[LAK on r2SCAN geometries] amorphous oxide with a metal composition of In:Ga:Zn = 3:1:1, O atom (bonded to 2 In, 1 Ga and 1 Zn; 3.51 Å from the defect) at an O vacancy holding one H (charge -1; as H on metal; the missing O was bonded to 3 In; nearest metals In at 1.8 Å, In at 2.0 Å, In at 2.5 Å, Zn at 2.6 Å and In at 3.6 Å) (remark: such values missed their lab check; a learned potential made the glass; metals trap two of the electrons, and in HSE06 such forms are almost never as stable as charge +1): C_Q (e²qQ/h) of ¹⁷O = 2.57 MHz